{"compound": "C18H6F6N2O4", "space_group": "P21/c", "system": "O vacancy, site 4e at 0.18 0.66 0.31, in equilibrium with the phases into which the crystal would decompose", "method": "r²SCAN+rVV10 with HSE06 band edges", "formation energy (E_F = E_g/2) [eV]": 1.06}